Simulation summary

formula  symmetry  system  method  remark  result
clean Rh(111)  -  C atom (in a molecule with no bond to the surface; bonded to 3 H and C; one of 4 alike) of intact adsorbed SiH3(NiPr2), surface coverage 1.01 nm⁻²  r2SCAN+rVV10  at best metastable, as a reacted form is lower  min. C-H bond distance 1.09 Å; maximum C–H bond length 1.10 Å; bond length d(C-C) 1.52 Å; vertical offset Δz from the highest non-H atom of the pre-adsorption surface 3.3 Å
amorphous In-Ga-Zn oxide (In:Ga:Zn = 2:1:1)  -  In atom (bonded to 6 O; 3.05 Å from the defect) at interstitial H (charge -1; as a hydroxyl; nearest metals Ga at 2.2 Å, Zn at 2.3 Å, In at 2.4 Å, In at 3.0 Å and In at 3.0 Å)  HSE06 on r2SCAN geometries  such values missed their lab check, which had only other elements; a learned potential made the glass; it may ionize in a larger cell; metals trap two of the electrons, and in HSE06 such forms are almost never as stable as charge +1  ¹¹⁵In C_Q -149 MHz
diffusion of the pair of substitutional Al and a vacancy on Ta sites along the (11-21) twin boundary in WC-type TaN  -  -  DFT (PBEsol)  not checked against measurements; not relaxed in its magnetic state  segregation energy of the defect from the TaN lattice interior (negative = trapped at the boundary) -2.16 eV
zinc-blende CdTe  F-43m  vacancy of Cd next to interstitial H, charge +1, Cs symmetry, local vibrational mode: the highest of 3 found about its light atoms, mainly a stretch of Te-H  DFT (r2SCAN)  -  kinetic energy distribution (KED) fraction for the H atom in the defect 0.99; angle of the mode eigenvector to a ⟨111⟩ axis at the defect's hydrogen atom 3 deg
hydroxylated α-Al₂O₃(0001) surface with 15.3 bridging OH groups per nm²  -  O atom (in C4H10O2Sb; bonded to C and Sb; accepting an H bond from O; one of 2 alike) of the adsorbed product of the step O-H* + Sb(OEt)3 → O-Sb(OEt)2* + EtOH, surface coverage 0.73 nm⁻²  r2SCAN ΔSCF on r2SCAN+rVV10 geometries  not checked against measurements; the product may have lower forms  initial-state part of the O 1s shift (relative to O bonded to C and Sb in gaseous Sb(OEt)3) -0.72 eV
HCOOH on chlorinated monoclinic HfO₂(1̄11) with 2.3 terminal and 6.9 bridging Cl per nm²  -  associative (non-dissociative) adsorption at 0.76 nm⁻²  RPBE-D3//r2SCAN+rVV10  not checked against measurements  E_slab+ads − E_slab − E_ads,free -0.11 eV
an adatom of Mg on free-standing monolayer 2H-MoTe2  -  -  r2SCAN+rVV10+SOC  such values missed their lab check  (1+/0) CTL above the VBM 0.46 eV; donor ionization energy (1+/0) 0.58 eV; ε(+1/0) vs. vacuum -4.49 eV; acceptor ionization energy (0/1−) 1.33 eV; (0/1−) CTL below the CBM -0.29 eV; ε(0/-1) vs. vacuum -3.61 eV
clean Pt(111)  -  ordered monolayer of the alkyne C6H10 (R-C≡CH → RCC* + ½ H2, R = butyl), areal density 5 nm⁻², 1-molecule supercell  r2SCAN+rVV10 on rev-vdW-DF2 geometries  this kind of calculation missed its lab check; such changes were mostly too negative  work function change upon coating -2.31 eV
rhombohedral BaO₃Ti  -  Rh substitutional on Ti  DD-RSH-CAM  less sure for a partly filled d or f shell; the carriers may be the host's own; a charge may not be stable  (2−/3−) CTL above the VBM 3.81 eV; (2−/3−) CTL below the CBM 1.38 eV
aluminum nitride AlN  -  B substitutional on Al neighboring a B substitutional on Al, charge -1, spin 1/2, about C1 symmetry, nucleus: Al with 4 N at 1.88 to 1.93 Å, 2.47 Å from the atom with the most spin  r2SCAN on HSE06 geometries  this charge is never the stable one; the isotropic part lacks core polarization  isotropic component of the aluminum-27 hyperfine interaction -11.6 MHz; ²⁷Al anisotropic hyperfine constant b (A∥ = a + 2b) 5.64 MHz
diamond cubic Si  Fd-3m  As on Si's site next to interstitial F, net spin 0 μB at charge +2 and 1 μB at charge +1  DD-r2SCAN  one charge is never the lowest (negative U); the pair isn't bound at some charges  generalized coordinate change ΔQ, charge states +2/+1 1.71 amu^½ Å; largest single-atom relaxation between charge states +2 and +1 0.21 Å
the gas-phase dissociative electron attachment e⁻ + LaCl2(OtBu) → LaCl(OtBu) + Cl⁻  -  -  r2SCAN-D4//ωB97X-D3(BJ)  not checked against measurements  minimum energy thermochemically required for the reaction at 0 K 1.68 eV
hydroxylated (1̄11) face of monoclinic-phase ZrO₂ bearing 4.5 bridging OH groups per square nanometer  -  Br atom (in Br3Zr; bonded to Zr) of the adsorbed product of the step O-H* + ZrBr4 → O-ZrBr3* + HBr, surface coverage 0.75 nm⁻²  r2SCAN ΔSCF on r2SCAN+rVV10 geometries  its lab check passed, but had no case like this; the product may have lower forms  binding energy Eb of the bromine 3d5/2 level with respect to the vacuum level of the surface without adsorbates (calibrated to one measured line) 73.37 eV
tetragonal P42/nmc Hf₀.₅Zr₀.₅O₂ co-doped with Ga on 3.12% of cation sites and F on 1.56% of anion sites  -  fully relaxed, single Zr₁₆Hf₁₅GaO₆₃F SQS  DFT (r2SCAN)  not checked against measurements; the tetragonal cell is distorted, and is tetragonal only on average  mean optical dielectric constant 4.80
amorphous Ga-Zn oxide (Ga:Zn = 1:1)  -  O atom (bonded to 1 Ga and 2 Zn at 1.84 to 1.96 Å) (the lower in coupling of 2 such), defect-free, quenched sample 5  LAK on r2SCAN geometries  such values missed their lab check; a learned potential made the glass  ¹⁷O quadrupole coupling C_Q (eQV_zz/h) 4.63 MHz
amorphous Ga-Zn oxide (Ga:Zn = 1:5)  -  O atom (neighbours Ga at 1.88 Å (which has 4 O), Zn at 2.01 Å (4 O), Zn at 2.06 Å (4 O), Zn at 2.17 Å (4 O)), defect-free, quenched sample 1, 1 eV broadening, energy scale calibrated to ZnO's measured peak  r2SCAN with a full core hole  not checked against measurements; a learned potential made the glass  maximum cross-section σ_max of the 1st of 2 O K-edge absorption peaks 1.12 Mb; O K-edge XAS intensity at the top of peak 2 of 2 (as a cross section) 0.97 Mb
reaction TiF4* → TiF3* + F* on Al-terminated γ-TiAl(110) precovered with 3.7 CH3CH(CH2)CH3 per nm²  -  surface cell area 1.37 nm²  RPBE//rev-vdW-DF2  the surface itself rearranges; may include a further rebuilding of the surface; any barrier to entering the layer is left out  apparent activation barrier, referenced to the gas-phase reactant 0.92 eV
amorphous In-Ga-Zn oxide (In:Ga:Zn = 1:3:6)  -  Ga atom (neighbours O at 1.85, 1.87 and 1.88 Å; H at 1.64 Å; nearest metal Zn at 3.07 Å; 1.64 Å from the defect) at an O vacancy holding one H (charge +1; as H on metal; the missing O was bonded to 1 Ga and 3 Zn; nearest metals Ga at 1.8 Å, Zn at 2.0 Å, Zn at 2.3 Å, Zn at 2.8 Å and Ga at 3.4 Å)  LAK ΔSCF on r2SCAN geometries  not checked against measurements; a learned potential made the glass; without the cell's charged background, about 0.2 eV higher per unit of positive charge  ΔBE(Ga 2p) relative to the Ga mean in the defect-free film 0.23 eV
amorphous InGaZnO₄ quenched at 3 K/ps  -  In atom (bonded to 5 O; 2.62 Å from the defect) (the lower in coupling of 2 such) at interstitial H (charge +1; as a hydroxyl; nearest metals In at 2.6 Å, In at 2.6 Å, In at 2.6 Å, Zn at 2.7 Å and Zn at 3.0 Å)  HSE06 on r2SCAN geometries  such values missed their lab check, which had only other elements; a learned potential made the glass  ¹¹⁵In C_Q -226 MHz
sublimation Ga2(C11H23NO3)2(Me)2(s) → Ga2(C11H23NO3)2(Me)2(g) (C11H23NO3 has SMILES COCCN(CC(C)(C)[O-])CC(C)(C)[O-])  -  hypothetical molecular crystal built by substitution in the Al analogue's structure, P1̄, 1 f.u. in the primitive cell  rev-vdW-DF2  this method missed its lab check on differences between like compounds; this functional's sublimation energies depend on the pseudopotentials  ΔE_sub (static, no vibrations) 195.5 kJ/mol; heat of sublimation at 298 K 188.6 kJ/mol; cohesive energy of the crystal relative to unrelaxed molecules 204.2 kJ/mol; intramolecular energy change on going from the crystal conformation to the relaxed gas-phase conformation -8.7 kJ/mol
diamond:Bi (Fd-3m host, 0.781% Bi occupancy of the C sites, 1.4×10²¹ dopants per cm³)  -  without spin-orbit coupling, periodic arrangement of neutral dopant atoms, undoped bulk r2SCAN cell dimensions  LAK on r2SCAN geometries  not checked against measurements; its carriers are neither clearly free nor bound  bismuth character of the conduction band edge 8.0 %; spin splitting at the bottom of the conduction band (E_minority − E_majority) 0.019 eV
S on Si's site with added H near the interface of SiO2 on Si0.75Ge0.25(001) strained to Si  -  at a depth of 3.9 Å in the Si₀.₇₅Ge₀.₂₅ from interface 1  DFT (r2SCAN)  one site in one model; the same calculation in HSE06 missed its lab check  energy of the +1/0 transition level relative to the valence-band edge of Si₀.₇₅Ge₀.₂₅ 0.45 eV
a-InGaO (In:Ga = 1:5)  -  O atom (bonded to 3 Ga; 3.14 Å from the defect) at interstitial H (charge -1; as H on metal; nearest metals Ga at 1.6 Å, Ga at 2.3 Å, Ga at 2.4 Å, Ga at 2.8 Å and Ga at 3.0 Å)  DFT (r2SCAN)  not checked against measurements; a learned potential made the glass; usually not the lowest form at this charge; without the cell's charged background, about 0.2 eV higher per unit of positive charge; with the core hole its sign may differ  O 1s binding energy shift without final-state effects, relative to the O average in the defect-free film -0.65 eV; defect-induced initial-state shift in the O 1s binding energy of the same atom 0.02 eV
a-InGaO (In:Ga = 2:1)  -  In atom (bonded to 6 O; 3.96 Å from the defect) at an O vacancy (charge +2; the missing O was bonded to 1 In and 2 Ga; nearest metals Ga at 2.1 Å, In at 2.2 Å, Ga at 2.6 Å, Ga at 2.8 Å and In at 3.6 Å)  DFT (r2SCAN)  not checked against measurements; a learned potential made the glass; includes a lasting rearrangement of the glass; without the cell's charged background, about 0.2 eV higher per unit of positive charge; with the core hole its sign may differ  In 1s binding energy shift without final-state effects, relative to the In average in the defect-free film -0.17 eV; defect-induced initial-state shift in the In 1s binding energy of the same atom 0.08 eV